DFT results

When Fe3MnTe4 (P-43m, #215) is calculated with DFT (r2SCAN) (remark: not the ground state), the density of states within about 0.4 eV of the Fermi energy is 1.002 states/eV per atom, the spin polarisation in the vicinity of the Fermi level is -35.84 % and the maximum atom-resolved spin moment is 3.917 μ_B.
We ran rVV10 on In_{Pt} (site 1 of 2) in Pt3SnSe8 (P-3m1, #164) (1 out of 9) and found that its density of states within about 0.4 eV of the Fermi energy is 0.247 states/eV per atom.
We ran DFT-PBEsol on neutral Vac_{Ga} (9-fold site) in Ga6NiCa (P4/mmm, #123) (cell size N_atoms = 32) and found that its density of states within about 0.4 eV of the Fermi energy is 0.322 states/eV per atom.
We ran AM05 on neutral H_{i} in CrV6Ge (Pm-3, #200) (cell size N_atoms = 32) and found that its density of states within about 0.4 eV of the Fermi energy is 0.918 states/eV per atom.